When AlH₂ adsorbed on the Al/Sc-terminated Al₃Sc(111) surface is calculated with rev-vdW-DF2 (remark: this method missed its lab check; some starts fell apart, so it may be short-lived), the formation energy referenced to solid aluminum and H₂ gas is -0.49 eV.
When CH₃Cl adsorbate on the aluminum-terminated (001) face of θ-CuAl₂ is calculated with r2SCAN+rVV10//rev-vdW-DF2 (remark: the same calculation in rev-vdW-DF2 missed its lab check), the surface binding energy of the adsorbate, E_b (negative if bound) is -0.34 eV and the E_form (ref. CH₄(g), HCl(g), H₂(g)) is 0.61 eV.
When wurtzite GaN co-doped with Zn (12.5% of cation sites) and Si (12.5% of cation sites) (zero stress, one Ga₃₆Zn₆Si₆N₄₈ special quasirandom structure (SQS)) is calculated with r²SCAN (remark: not checked against measurements), the open-circuit longitudinal sound velocity along the c axis is 8.22 km s⁻¹.
We ran rev-vdW-DF2 on the (2 1 1) facet of niobium trialuminide (NbAl₃) in I4/mmm (outer planes as cut: Al/Al/Al/Nb at depths of 0.0/0.4/0.8/1.3 Å, axes: 3.8 × 3.8 × 8.6 Å) (remark: not checked against measurements) and found that its work function is 4.30 eV.
We ran HISS on N on O's site in amorphous In-Ga-Zn oxide (In:Ga:Zn = 2:1:3) (at an O site originally bonded to Ga at 1.78 Å, Zn at 1.88 Å, Zn at 1.97 Å, Fermi level at the conduction band minimum, against ½N2 and ½O2) (remark: a learned potential made the glass; not checked against measurements, and a related check on crystals missed; a single hole may be bound too weakly; one site in one model) and found that its ΔE_f (charge 0) is 4.46 eV.
When thermal ALD of NbSi2 on Si-terminated NbSi2(10-12) from NbH3Cp2, then Si2Cl6, then H2 (doses: 10 Pa for 2 s then 100 Pa for 10 s then 100 Pa for 10 s, with 5 s purges) is calculated with a mean-field microkinetic model on r2SCAN+rVV10//rev-vdW-DF2 (worse than guessing on published processes) (remark: this model missed its lab check; the model has no sink for the precursor's carbon, so any that stays limits growth; saturation is unsure, as dense layers rebuild the surface; no growth of NbSi2, with solid SiC favoured; that may be false, as this functional puts deposition too far uphill; not yet steady), the net growth per cycle (GPC) of Nb at 400 °C is 0.00 atoms/nm² and the net growth per cycle (GPC) of Si at 400 °C is 0.00 atoms/nm².
We ran CCSD(T)//ωB97X-D3(BJ) on gaseous O2CH (name: the neutral radical of the formato ligand) (remark: not checked against measurements) and found that its vertical IP is 12.03 eV, its adiabatic ionization energy (rearranged cation) is 7.42 eV, its VEA is 3.27 eV and its VDE of the anion is 3.86 eV.
We ran r2SCAN molecular dynamics on one impact of a neutral 6.8 eV Xe atom on bare Pt(111) surface (θ_i = 30° from the normal, impact parameters b_1 = 0.68 Å and b_2 = 1.95 Å (both top-layer Pt), T_s = 0 K, depth = 0 at the topmost host atom, negative above) (remark: one trajectory, not a mean) and found that its increase in potential energy at t = 354.2 fs is 1.34 eV.
When Ge-site Ga (Ga_Ge) in zinc-blende Ge₀.₅Si₀.₅ is calculated with HSE (remark: not checked against measurements), the highest stable charge state is 0.00 e and the lowest value of q among the stable charge states is -1 e.
We ran RPBE//r2SCAN+rVV10 on a rearranged form of fluorinated rutile TiO2(110), with terminal F and bridging F, after replacing 3.5 O per nm² by 2 F each (A = 1.15 nm² per surface cell) (remark: a rebuilt layer, which a real surface needn't reach; sensitive to the slab's thickness) and found that its vacuum level shift relative to the unmodified surface, referenced to the electrostatic potential deep in the slab is 0.34 eV.
We ran HISS on a regular Si-Si bond near the interface of Si4O5N2 on Si(001) (1.0 Å into the Si from interface 1, total charge 0, reaction: among the atoms of Si-Si + HCl, a step that breaks Si-Si and Cl-H and forms Si-H, Si-Cl and Si-H) (remark: one path at one site in one model; not checked against measurements) and found that its IS energy referenced to the separated reactants, neutral site and gas-phase HCl is -0.03 eV and its final-state energy, E_FS, with the bare neutral site and HCl in the gas phase as the energy zero is 0.27 eV.
We ran optB88-vdW//rev-vdW-DF2 on atomic H adsorbed on Al/Ni-terminated NiAl(110) precovered with 5.3 CH3 per nm² (0.94 nm² cell) (remark: the same calculation in rev-vdW-DF2 missed its lab check on clean surfaces) and found that its formation energy with H₂(g) as the reference state is -0.27 eV and its change in E_ads with respect to the pristine surface (positive = less strongly bound) is -0.02 eV.
We ran a collision-limit estimate on ωB97M(2)//PBE0-D3(BJ) on the gas-phase reaction [Lu(OMe)3]2 → 2 Lu(OMe)3 (remark: not checked against measurements) and found that its log10 of the upper limit to the high-pressure-limit rate constant (s⁻¹) at 200 °C is -10.2, its log10 of the upper limit to the high-pressure-limit rate constant (s⁻¹) at 300 °C is -4.6 and its log10 of the upper limit to the high-pressure-limit rate constant (s⁻¹) at 400 °C is -0.7.
We ran harmonic transition-state theory on RPBE//rev-vdW-DF2 on the reaction Ru(Cp)* → Ru* + (Cp)* on Ru(10-15) and found that its log10(k_1/s⁻¹), forward step, T = 200 °C is -0.2, its log10(k_1/s⁻¹), forward step, T = 300 °C is 2.2, its log10(k_1/s⁻¹), forward step, T = 400 °C is 3.8 and its log10 of the reverse rate constant in s⁻¹ at 300 °C, per site at unit coverages is 5.4.
We ran r²SCAN on a Zn atom (bonded to 4 O; to 3 O without the defect; 3.98 Å from the defect) at interstitial H (charge -1; as a hydroxyl; nearest metals Zn at 2.4 Å, Zn at 2.5 Å, Zn at 2.6 Å, In at 3.1 Å and Ga at 3.3 Å) in a-InGaZnO₄ at a low density of 5.24 g/cm³ (remark: not checked against measurements; a learned potential made the glass; metals trap two of the electrons, and in HSE06 such forms are almost never as stable as charge +1; includes a lasting rearrangement of the glass; without the cell's charged background, about 0.2 eV higher per unit of positive charge; with the core hole its sign may differ) and found that its initial-state contribution to the Zn 1s binding energy shift from the average over Zn atoms in the defect-free film is -0.30 eV and its initial-state Zn 1s core-level binding energy shift relative to the same atom in the defect-free structure is -0.10 eV.
When the [011]-oriented step edge on the (100) face of iridium (Ir) in Fm3̄m (non-reconstructed (3 1̄ 1) vicinal slab, 1 ML step height, 4.1 Å terrace width) is calculated with r2SCAN+rVV10 on rescaled PBEsol geometries (remark: this method missed its lab check), the ledge formation energy per edge repeat unit is 249 meV and the step line energy is 91.4 meV/Å.
We ran RPBE at r2SCAN's lattice on a pair made of Al-site C and Al-site Ca (C_Al–Ca_Al) in α-aluminum oxide in R3̄c (charge state 0, C1 symmetry) and found that its average C–O bond length over 2 bonds to the defect C is 1.277 angstrom.
We ran optB88-vdW//r2SCAN+rVV10 on the reaction SiH2(NEt2)2 → C8H21N2Si* + H* (by C-H scission; SiH2(NEt2)2 = bis(diethylamino)silane) on bare Mo(110) surface (slab cell with a surface area of 1.12 nm²) (remark: r2SCAN+rVV10 missed its lab check on barriers) and found that its apparent activation energy relative to the separated reactants is -2.43 eV.
We ran LAK on r2SCAN geometries on a Ga atom (neighbours O at 1.85, 1.86, 1.86 and 1.90 Å; nearest metal In at 2.82 Å; 2.33 Å from the defect) at interstitial H (charge 0; as H on metal; nearest metals In at 2.3 Å, Ga at 2.3 Å, In at 2.4 Å, Ga at 2.4 Å and Ga at 2.9 Å) in amorphous In-Ga-Zn oxide (In:Ga:Zn = 2:2:1) (remark: a learned potential made the glass; this form is never the stable one in HSE06) and found that its local s spin magnetization inside the PAW sphere is -0.004 electrons, its α minus β p-electron population in the atom's PAW sphere is -0.006 electrons and its l = 2 spin population in the atom's PAW augmentation sphere is 0.001 electrons.
When a pair of neutral I and Ba atoms in vacuum (Φ = V/V_C, with V_C the bare-nucleus Coulomb repulsion, lowest electronic state found) is calculated with scalar-relativistic r2SCAN (remark: not checked against measurements), the screening function of the repulsive pair potential at 0.35 Å is 0.0858, the screening function of the repulsive pair potential at 0.4 Å is 0.0681, the screening function of the repulsive pair potential at 0.45 Å is 0.0549, the screening function of the repulsive pair potential at 0.5 Å is 0.0446, the screening function of the repulsive pair potential at 0.6 Å is 0.0294 and the screening function of the repulsive pair potential at 0.7 Å is 0.0208.
We ran r²SCAN on a Ga atom (bonded to 4 O; 3.79 Å from the defect) at interstitial H (charge -1; as a hydroxyl; nearest metals Ga at 2.0 Å, Ga at 2.5 Å, Ga at 2.5 Å, Ga at 3.1 Å and Ga at 3.7 Å) in amorphous-phase Ga₂O₃ (remark: not checked against measurements; a learned potential made the glass; metals trap two of the electrons, and in HSE06 such forms are almost never as stable as charge +1; without the cell's charged background, about 0.2 eV higher per unit of positive charge; with the core hole its sign may differ) and found that its initial-state contribution to the Ga 1s binding energy shift from the average over Ga atoms in the defect-free film is -0.30 eV and its initial-state Ga 1s core-level binding energy shift relative to the same atom in the defect-free structure is 0.06 eV.
When MoO₂Cl₂ on Si(111) terminated by one Cl atom per surface Si atom (associative (non-dissociative) adsorption at 0.87 nm⁻²) is calculated with r2SCAN+rVV10, the surface deformation energy is 0.00 eV, the adsorbate contribution to the deformation energy is 0.00 eV, the interaction energy between the distorted adsorbate and distorted surface is -0.31 eV, the nonlocal vdW term of the adsorption energy is -0.22 eV, the adsorption-induced change in zero-point energy is 0.01 eV and the harmonic wavenumber of the highest-frequency adsorbate mode is 1033 cm^-1.
When the gas-phase dissociation SnCl3(OSiH3)⁻ → SnCl2(OSiH3)⁻ + Cl is calculated with ωB97M-V//ωB97X-D3(BJ) (remark: not checked against measurements), the dissociation energy (T = 0 K) is 1.94 eV.
We ran r2SCAN+rVV10 on the reaction Mo(CO)6 → MoC6O6(CH3)* (in which the surface's Si-C bond parts, with what it took from the surface in brackets) on amorphous SiO₂ with 4.1 Si-CH₃ groups/nm² (slab cell with a surface area of 1.45 nm²) (remark: may include the release of crowding strain; one patch of a glass that a learned potential made; the slab may have a lower form) and found that its r(O–Si) for the bond formed, product structure is 1.66 angstrom and its length of the new C-C bond in the product is 1.49 Å.